First-principles data

Compound & Space group & Method & Remark & Highest optical phonon frequency at Γ [cm⁻¹] \\
\hline
ordered MgS₀.₅Te₀.₅ & P3m1, trigonal & PET-OMAD-S (machine-learned potential) & without LO-TO splitting & 338 \\